Calculated properties

In2AlAs3 (No. 119) was studied in PET-OMat-S (machine-learned potential), where its mean atomic volume equals 27.4 Å^3/atom.
dizirconium carbide (Zr2C) (No. 166) was studied in PBEsol, where its lowest ω_opt(Γ) (< 0 if imaginary) equals 188.4 cm-1.
Within GFN1-xTB (tight binding), anatase titanium(IV) oxide (No. 141) (+1.5% shear deformation between [100] and [001]) is found to have an E_strained − E_unstrained of 0.270 meV/atom and a tangential stress of 0.603 GPa.
Within PBE, Ta2SiGe3 (Amm2) is found to have a ρ_calc of 10.48 g/cm³, an average distance from each atom to its closest neighbor of 2.753 angstrom, an a of 4.773 angstrom, a unit cell dimension b of 4.770 angstrom, a lattice parameter c of 8.458 angstrom and an avg. NN distance at the Ta site (10 neighbors) of 2.777 angstrom.
Within r²SCAN, w-boron nitride ((0001) biaxial strain, ε = -2.25%) is found to have an E_strained − E_unstrained of 22.31 meV/atom and a ⟨σ∥⟩ (tension positive) of -27.55 GPa.
Within LDA, a freestanding sheet of HfSSe (both in-plane lattice constants changed by +0.75%) is found to have a lowest ω_opt(Γ) (< 0 if imaginary) of 108.8 cm-1.
AlBNP (No. 156) (+2% biaxial strain parallel to (0001), zero out-of-plane strain) was studied in PET-OMat-S (machine-learned potential), where its E_strained − E_unstrained equals 11.45 meV/atom and its ⟨σ∥⟩ (tension positive) equals 7.519 GPa.
Within PBE, dititanium carbide (Ti2C) (No. 166) ((10-10) biaxial strain, ε = -0.5%) is found to have a mean atomic volume of 13.2 Å^3/atom.
Within GFN1-xTB (tight binding), WMo3S4Se4 (No. 8) (uniaxial strain ε = +4.5% along [001]) is found to have a conduction-band effective mass of 0.85 m₀.
Within r2SCAN+rVV10, W2V2S7Se (No. 6) (remark: doubtful: it includes the strain energy of another functional's geometry) is found to have a heat of formation of -0.98 eV/atom.
GaSnB2 (R-3m) (at 7.5 GPa) was studied in r²SCAN, where its DOS within ~0.2 eV of EF equals 0.344 states/eV per atom and its mean magnitude of the group velocity on the Fermi surface equals 12.58 10⁵ m/s.
Si2CGe (Pmn21) was studied in PBEsol, where its a equals 3.379 angstrom, its unit cell dimension b equals 7.148 angstrom, its lattice parameter c equals 4.867 angstrom, its ρ_calc equals 3.978 g/cm³ and its average distance from each atom to its closest neighbor equals 2.016 angstrom.